DFT results

When 1T-titanium diselenide (space group P3̄m1) is calculated with r2SCAN+D4, the elongation of the Wulff shape is 1, the Wulff shape flatness is 3.57, the surface area fraction of the dominant form on the equilibrium crystal shape is 62 %, the ⟨γ⟩_Wulff is 0.30 J/m^2, the formation energy ΔEf for a 5 nm crystallite is -1.236 eV/atom and the sphericity (Wulff construction) is 0.71.
When AuGeTe (space group P3̄m1) is calculated with r2SCAN+D4, the formation energy per atom is 0.14 eV/atom.
When ScZr₄N₅ (space group C2/m) is calculated with r²SCAN, the calculated E_gap is 0.00 eV.
When Pr₁₇Dy₆InO₃₆ (space group P1) is calculated with r²SCAN (remark: 4f moments left out), the net magnetization is 0.00 μB/atom.